We ran r2SCAN on Pd2 Sc3 Si3 [Cmcm] and found that its shortest Si–Si distance is 2.36 angstrom, its shortest Pd–Si bond length is 2.42 angstrom and its shortest Sc–Si bond length is 2.79 angstrom.

We ran r²SCAN+U on Ca2 Mo1 O6 W1 [P2_1/c] and found that its elastic shear modulus is 77.0 GPa, its elastic modulus (E) is 201 GPa, its transverse contraction ratio is 0.31, its volumetric mass density is 6.23 g/cc, its modulus of hydrostatic compression is 175 GPa and its universal elastic anisotropy index is 0.43.